1. In2 N1 P1, (100) surface slab, slab thickness of about 8 Å, indexed in the ordered cell, P atoms nearest the surface replaced with Sb: r2SCAN+D4 valence band maximum below the vacuum level 5.26 eV
2. IrO2 (P42/mnm), (100) surface, 11.3 Å film: GGA-PBE mean NN distance 1.968 Å, separation of the film's two opposite outermost atomic planes 11.00 Å, closest atom–atom distance 1.954 Å
3. laurionite-type HPbOBr, (100)-oriented surface, 7.3 Å slab: HSE06@PBE valence band maximum below the vacuum level 7.24 eV
4. LiAg (I41/amd): revPBE near-Fermi-level density of states (DOS, window half-width ≈ 0.4 eV) 0.305 states/eV per atom
5. monoclinic KO3Cl (P21/m), Te substituting for Cl, 1 in 8: r2SCAN+D3(BJ)-ATM total spin magnetic moment of the cell 1 μB, maximum spin magnetic moment on a single atom 0.228 μB
6. θ-TaN (P-6m2): WC near-Fermi-level density of states (DOS, window half-width ≈ 0.2 eV) 0.037 states/eV per atom
7. Cl1 N1 Sr2 (R-3m), O(N), +1% (0001) epitaxial strain, dopant fraction 1/7: GGA-PBEsol ΔE_sub -2.93 eV
8. C1 Hf2 N3 Zr2 (R-3m): r2SCAN+rVV10 (remark: doubtful: it includes the strain energy of another functional's geometry) ΔEf -1.86 eV per atom
9. Ge2 O6 Ti1 (C2): r²SCAN volume 15.1 Å³/atom
10. Ga3 In1 S3 Se1 (P3m1), As(Se), 1 in every 4 substituted: PBE0+D3(BJ) (remark: doubtful) calculated widest band gap in the vicinity of the Fermi level 1.398 eV, total spin magnetic moment of the cell 0.500 μB, maximum spin magnetic moment on a single atom 0.118 μB
11. Ge1 Hg2 O4 (Fddd), 2D slab, number of layers: 2: PBE+D3(BJ) (remark: doubtful) hole conductivity effective mass (directional harmonic mean) 1.641 m₀
12. Ge4 Si3 (Cm), Sn(Ge) (site 4 of 8), 1 in every 24 substituted: PBE0@PBE calculated widest band gap in the vicinity of the Fermi level 1.564 eV, calculated electronic gap between occupied and empty levels 1.564 eV
13. Al2 Cu1 (Immm), (001)-oriented surface, 8.3 Å slab: PW91 near-Fermi-level density of states (DOS, window half-width ≈ 0.2 eV) 0.272 states/eV per atom
14. Na5 Ni1 O2 S1 (P4/mmm): vdW-DF-C09 (remark: doubtful) near-Fermi-level density of states (DOS, window half-width ≈ 0.4 eV) 0.322 states/eV per atom, electron spin polarization in an energy window around EF -98.69 %
15. Fe1 Na2 O4 (Cmcm): DFT-LDA maximum spin magnetic moment on a single atom 1.337 μB
16. Hf1 Ni2 Si2 (I4/mmm): GGA-PBE volume 13.6 Å³/atom
17. Cd1 Mg1 O3 Zn1 (Cm): r²SCAN (remark: doubtful) hole conductivity effective mass (directional harmonic mean) 0.680 m₀
18. As1 Ba1 Fe2 P1 (I4mm), (100)-oriented surface, 5.8 Å slab: GGA-PBEsol (remark: doubtful) near-Fermi-level density of states (DOS, window half-width ≈ 0.2 eV) 1.232 states/eV per atom
19. Nb1 O4 Y1 (P2_1), (100)-oriented surface, 10.2 Å slab: GGA-PBE valence band maximum below the vacuum level 6.57 eV
20. Ge1 Sc2 Se1 Te3 (Imm2), (010)-oriented surface, 8.8 Å slab: rev-vdW-DF2 valence band maximum below the vacuum level 4.82 eV
21. perovskite BaZrS3, (001)-oriented surface, 13.9 Å slab: HSE06@PBE CBM depth below vacuum 4.27 eV
22. Hf1 Nb1 O4 (P4/mmm), (101)-oriented surface, 5.8 Å slab: GGA-PBE work function Φ 3.71 eV
23. As1 S1 Sb1 Te2 (R3m), 2D slab, 1 monolayer: PBE0@PBE calculated E_gap 1.74 eV
24. SnGeSe2 (Pmc21): r2SCAN+rVV10 (remark: doubtful: it includes the strain energy of another functional's geometry) ΔEf -0.33 eV per atom